First-principles data

[r²SCAN+rVV10] PtSe2 (R-3m): shear modulus = 22.1 GPa, Young's modulus = 56.6 GPa, Poisson ratio = 0.28, density = 8.63 g/cm³, hydrostatic bulk modulus = 31.6 GPa, universal anisotropy index = 5.7 [lab value: PtSe2 (P-3m1): density = 9.53 g/cm³]
[DFT-r2SCAN] MgRhIrAl (F-43m): shear modulus = 110 GPa, Young's modulus = 277 GPa, Poisson ratio = 0.26, density = 10.4 g/cm³, hydrostatic bulk modulus = 190 GPa, universal anisotropy index = 0.01